DFT results

* monoclinic HfO2 [P21/c], complex of a substitutional calcium impurity at the hafnium site and a substitutional nitrogen impurity at the oxygen site, S = 1/2 center of charge +2 and roughly C1 symmetry, on the O site coordinated by 3 Hf at 2.08 Å on average: PBEsol on HSE06 geometries N↑ − N↓ summed over all Ca atoms 0.00 electrons, N↑ − N↓ summed over all Hf atoms 0.04 electrons, N↑ − N↓ summed over all N atoms 0.55 electrons, N↑ − N↓ summed over all O atoms 0.40 electrons
* rutile SnO2 [P42/mnm], Ca on Sn's site, charge 0, spin 1, about C2v symmetry: r²SCAN on HSE06 geometries N↑ − N↓ summed over all Ca atoms -0.01 electrons, N↑ − N↓ summed over all O atoms 2.05 electrons, N↑ − N↓ summed over all Sn atoms -0.04 electrons
* GaN, complex of a substitutional calcium impurity at the gallium site and a substitutional tin impurity at the gallium site, defect charge +1, electron spin 1/2, point symmetry ~C1: HSE06 N↑ − N↓ summed over all Ca atoms 0.04 electrons, N↑ − N↓ summed over all Ga atoms -0.02 electrons, N↑ − N↓ summed over all N atoms 0.98 electrons, N↑ − N↓ summed over all Sn atoms 0.00 electrons